Simulation summary

ωB97X-D3(BJ) predicts that gaseous NiO(OH)⁺ (quintet, cation of: hydroxooxonickel) (remark: a ground state's spin is unsure) has a shortest Ni-O distance (center to ligand) of 1.728 Å, a longest Ni-O distance (center to ligand) of 1.745 Å and a O-Ni-O angle of 152 degrees.